DFT results

DFT-r2SCAN gives MgTiO$_2$F$_2$ (space group Cmmm) a maximum phonon frequency ω$_{max}$ at the Gamma point (no NAC) of 744 cm^-1. DFT-r2SCAN gives Y$_2$HfN$_3$ (space group Immm) a shear modulus μ of 152 GPa and an E-modulus of 364 GPa. DFT-r2SCAN gives Pt$_2$Cu$_5$Ge (space group Pbam) a total magnetic moment per atom of 0.00 μB per atom. DFT-r2SCAN gives TlSrAl$_3$O$_6$ (space group P-43m) a mass density of 3.69 g/cm³, a signed distance to the hull of all other phases (positive above) of 73 meV per atom and an atomisation energy per atom of 5.78 eV atom⁻¹.